ordered Cd0.25Hg0.75Se0.75Te0.25 in No. 8 by DFT (r2SCAN) => volumetric mass density 7.251 g/cc, average nearest-neighbor distance 2.686 angstrom, cell parameter a 16.41 angstrom, lattice constant b 4.440 angstrom, cell length c 7.668 angstrom, conventional unit cell angle β 117.8 deg
Ba3GeS5 in No. 215 by DFT (r2SCAN) => CBM effective mass 0.66 m0